When As1 V1 Zr1 (space group No. 139) is calculated with PBEsol, the formation energy from the elements is -0.92 eV atom⁻¹. When Ca2 Mg1 N1 P1 (space group No. 123) is calculated with SCAN+rVV10, the formation energy from the elements is -1.14 eV atom⁻¹. We ran PET-OMAD-S (machine-learned potential) on Al1 Mo2 N4 Zr1 (space group No. 156) and found that its formation energy from the elements is -0.75 eV atom⁻¹. We ran r²SCAN on N1 Nb1 O2 Sr1 (space group No. 46) and found that its formation energy from the elements is -2.56 eV atom⁻¹. When NaSr2AcTe3Se (space group Pm) is calculated with PBEsol, the formation energy from the elements is -1.61 eV atom⁻¹. We ran r²SCAN on Na1 Sb1 Sn1 (space group No. 160) and found that its formation energy from the elements is -0.32 eV atom⁻¹. We ran SG4 on HfSe2 (space group Fddd) and found that its formation energy from the elements is -1.27 eV atom⁻¹. We ran LDA on Cu1 W2 (space group No. 69) and found that its formation energy from the elements is 0.25 eV atom⁻¹.